{"compound": "amorphous SiO2 with 4.1 OH per 100 Å² of surface", "system": "reaction [C5H7O2]* + MoO2Cl2 → Cl* + [C5H7O2]MoO2Cl* at a full inhibitor layer of acetylacetone (enol) (bound by Hacac → C5H7O2* + H*; 0.7 per nm²), 1.45 nm² surface unit cell", "method": "optB88-vdW//r2SCAN+rVV10", "remark": "not checked against measurements; one patch of a glass that a learned potential made; the slab has a lower form", "transition-state energy referenced to the reactants at infinite separation [eV]": 0.40, "energy barrier with respect to the adsorbed state [eV]": 1.45, "ΔE, separated reactants → adsorbed products [eV]": 0.36}